Calculated properties

ThAsN in #129 | r2SCAN meta-GGA | formation energy per atom: -1.4 eV per atom
MnHg8O in #12 | DFT (PBEsol) | formation energy per atom: -0.2 eV per atom
trivanadium heptaoxide in #12 | r2SCAN meta-GGA | mass density: 3.30 g/cm³ | energy relative to competing phases: 55 meV/atom | energy of cohesion: 5.86 eV per atom | density of states at the Fermi level: 0.17 per eV per atom; vs experiment: V3O7 (C2/c): density = 3.61 g/cm³
BaBOF3 in P21 | DFT (PBE) | mass density: 3.93 g/cm³ | energy relative to competing phases: 62 meV/atom | energy of cohesion: 5.69 eV per atom
Sb2Te2S in P-3m1 | r2SCAN+D4 | cell volume per atom: 30 Å3/atom
PbLuCuS3 in #63 | HSE06 hybrid DFT | calculated minimum direct band gap: 2.64 eV
MgZr in #187 | r2SCAN meta-GGA | formation energy per atom: 0.1 eV per atom
CrVO4-type GaPO4 in Cmcm | r2SCAN meta-GGA | total magnetic moment per atom: 0.0 Bohr magnetons per atom
Li2LaBO4 in #121 | r2SCAN meta-GGA | mass density: 4.77 g/cm³ | energy relative to competing phases: 89 meV/atom | energy of cohesion: 5.87 eV per atom
ZnGa2GeN4 in #82 | HSE06, on the structure from r2SCANh | high-frequency dielectric constant (HSE06): 5.19
YPdSn in P-62m | DFT (PBE) | cell volume per atom: 22 Å3/atom
BiCdO2Br in #12 | r2SCAN meta-GGA | mass density: 7.13 g/cm³ | energy of cohesion: 3.31 eV per atom